Simulation summary

gaseous In(O)H, name: hydridooxoindium | B2GP-PLYP-D3(BJ)//ωB97X-D3(BJ) (remark: not checked against measurements) | vertical ionization energy: 9.44 eV | adiabatic ionization energy: 9.20 eV | adiabatic electron affinity: 0.69 eV | anion vertical detachment energy: 2.14 eV